## amorphous SiO2 with 4.1 OH per nm², gain peak (mostly the O-H stretch of weakly hydrogen-bonded OH bonded to Hf and Si) in the infrared difference spectrum (after less before, reacting groups only, field normal to the surface, 20 cm-1 line width) of the step O-H* + O-Hf(OH)3* → (O)2Hf(OH)2* + H2O (earlier: HfCl4 binds at O-H and loses Cl as HCl, then H2O replaces the grafted group's Cl with OH, releasing HCl (three times)), 1.5 nm² cell
r2SCAN+rVV10 results
remark: such values missed their lab check in r2SCAN+rVV10; one small patch, and a learned potential made the glass; the product may have lower forms
harmonic wavenumber: 3694 cm-1

## amorphous InGaZnO4 with 6.9 OH per nm², band of the bend of OH bonded to Ga (mixed with the bend of OH bonded to two Zn; one mode per cell) at the reacting site before the step O-AlCl2* + H2O → O-AlCl(OH)* + HCl (earlier: AlCl3 monomer binds at O-H and loses Cl as HCl), 1.2 nm² cell
DFT (PBEsol) results
remark: such values missed their lab check in r2SCAN+rVV10; one small patch, and a learned potential made the glass
harmonic wavenumber: 813 cm-1